Computed values

## orthorhombic Mg₄PdSn₂ (Cmmm, orthorhombic)
r2SCAN results
Fermi-level density of states: 0.31 per eV per atom

## monoclinic Ti₆Ga₃Al (P2₁/m, monoclinic)
r2SCAN results
Bader volume averaged over Ti sites: 13.0 Å3
Bader volume averaged over Ga sites: 20.9 Å3
Bader volume averaged over Al sites: 20.1 Å3

## orthorhombic CeV₂O₅ (Cmcm, orthorhombic)
r2SCAN+U results
atomic volume: 11.5 Å3/atom

## monoclinic RuI₃Br (P2₁/m, monoclinic)
r2SCAN+rVV10 results
m*_DOS (electrons): 1.8 m₀
electron effective density of states (Nc) at 300 K: 5.8e+19 cm⁻³
ΔE to next CB (same spin): 0.00 eV
hole mass: 2.0 m₀
hole density-of-states effective mass: 3.2 m₀
300 K effective density of valence-band states N_V: 1.4e+20 cm⁻³

## monoclinic Mn₂(TeO₃)Br₂ (P2₁/m, monoclinic)
r2SCAN+U+rVV10 shifted to the HSE06 gap results
long-wavelength index of refraction: 2.06
high-frequency dielectric constant ε_∞: 4.25
refractive index at a wavelength of 589 nm: 2.13
birefringence Δn at long wavelengths: 0.186
birefringence Δn at 589 nm: 0.219
V_d: 21

## trigonal PbBiIO₆ (P312, trigonal)
HSE06 results
theoretical bandgap energy: 3.02 eV

## rhombohedral ScMg₂Au₄Al (R3̄m, rhombohedral)
r2SCAN results
3d-projected local density of states at the Fermi level per eV per scandium atom: 1.18
5d-projected local density of states at the Fermi level per eV per gold atom: 0.067
3p-projected local density of states at the Fermi level per eV per aluminum atom: 0.33

## hexagonal Zr₃Co₂IrGa₃ (P6̄2m, hexagonal)
r2SCAN + spin-orbit coupling results
orbital magnetic moment of cobalt with spins along c: 0.039 Bohr magnetons
m_L(Co) with spins along the a direction: 0.049 Bohr magnetons

## tetragonal MgPd₇Sb₂As₂ (I4/mmm, tetragonal)
r2SCAN results
theoretical energy gap including spin-orbit interaction: 0.00 eV

## triclinic MgIn₂(BO₃)₂ (P1̄, triclinic)
r2SCAN results
ΔH_f: -2.24 eV per atom

## trigonal Li₂TcF₆ (P3̄1m, trigonal)
HSE06 results
theoretical bandgap energy: 4.49 eV

## monoclinic Cu₂CoB₂O₆ (P2₁/c, monoclinic)
r2SCAN+U results
shortest B–O distance: 1.33 Å
shortest Cu–O distance: 1.86 Å
shortest Co–O distance: 2.04 Å

## trigonal KPuF₆ (P3̄1c, trigonal)
r2SCAN results
magnetization M: 0.38 μB per atom

## Ca4Al6O12S (I-43m)
r2SCAN results
r2SCAN band gap without spin-orbit coupling: 4.25 eV

## Te2O5 (P21)
r2SCAN results
B/G: 1.17
longitudinal wave speed c_L: 4.48 km s⁻¹
S-wave velocity V_S: 2.83 km s⁻¹
v_m: 3.12 km s⁻¹
Debye temperature (Θ_D): 383 K
κ_ph,min: 0.96 W/mK

## Ce2PdGa12 (P4/nbm)
r2SCAN results
Fermi-level density of states: 0.31 per eV per atom

## tetragonal Y₂Al₂Ge₂C (I4/mmm, tetragonal)
r2SCAN results
abs. cross section per particle volume (small sphere in water, 400–700 nm): 14 μm²/μm³
abs. cross section per particle volume (small sphere in water, 700–1350 nm): 4.4 μm²/μm³

## orthorhombic Sc₃CoSn₂ (Pnma, orthorhombic)
r2SCAN results
number of electrons in occupied 5p states per Sn atom: 3.4
DOS-weighted average of E − E_F over occupied Sn 5p states: -2.55 eV

## tetragonal BaMnCl₄ (I4₁/amd, tetragonal)
r2SCAN+U+rVV10 results
spacing between the uppermost valence band and the next one of like spin: 0.00 eV

## monoclinic Cd₅(BO₃)₃F (Cm, monoclinic)
r2SCAN results
ΔH_f: -1.97 eV per atom

## tetragonal BaIr₂As₂ (I4/mmm, tetragonal)
r2SCAN results
shortest Ir–As distance: 2.46 Å
shortest Ba–As distance: 3.43 Å

## tetragonal NiRh₃Zn₄ (P4/mmm, tetragonal)
r2SCAN results
ε_2^inter(0.5 eV): 57
ε_2^inter(0.75 eV): 29
ε_2^inter(1 eV): 21
ε_2^inter(1.25 eV): 17
ε_2^inter(1.5 eV): 15
ε_2^inter(2 eV): 15

## monoclinic Pr₂Co₂Al (C2/c, monoclinic)
r2SCAN results
ε_2^inter(3 eV): 13
ε_2^inter(5 eV): 6.5

## Y3ZnTe (C2/m)
r2SCAN+rVV10 results
atomic volume: 27.0 Å3/atom

## monoclinic Nb₉Mo (P2₁/m, monoclinic)
r2SCAN results
average Bader charge of Nb: 0.08 e
average Bader charge of Mo: -0.69 e

## trigonal FeZnSb₂ (P3̄m1, trigonal)
r2SCAN results
3d-projected local density of states at the Fermi level per eV per iron atom: 1.09
3d-projected local density of states at the Fermi level per eV per zinc atom: 0.011
5s-projected local density of states at the Fermi level per eV per antimony atom: 0.048
5p-projected local density of states at the Fermi level per eV per antimony atom: 0.37

## monoclinic Sc₃NiGe₃ (C2/m, monoclinic)
r2SCAN results
shortest Ni–Ge distance: 2.33 Å
Ge–Ge nearest-neighbor distance: 2.59 Å
shortest Sc–Ge distance: 2.72 Å

## tetragonal Pd₅PtAs (P4/mmm, tetragonal)
r2SCAN results
bare plasma frequency ω_pl: 5.05 eV
rms band velocity at the Fermi level: 5.30 ×10⁵ m/s
product of resistivity and mean free path: 10.8 ×10⁻¹⁶ Ω m²
minimum unscreened plasma frequency: 4.43 eV
maximum plasma frequency: 5.33 eV
resistivity × MFP along the best axis: 10.1 ×10⁻¹⁶ Ω m²

## monoclinic LuBiO₄ (P2/c, monoclinic)
r2SCAN results
average Bader charge of Lu: 2.27 e
average Bader charge of Bi: 2.55 e
average Bader charge of O: -1.21 e

## triclinic MgFe₃Cr₂V(PO₄)₆ (P1, triclinic)
r2SCAN+U results
convex hull distance ΔE_hull: 99 meV/atom
calculated density: 3.40 g/cm^3

## CsRbSiTeSeS (C2/m)
r2SCAN+rVV10 results
atomic volume: 35.8 Å3/atom

## Cu8Au3 (C2/m)
r2SCAN results
shortest Cu–Au distance: 2.62 Å
Cu–Cu nearest-neighbor distance: 2.62 Å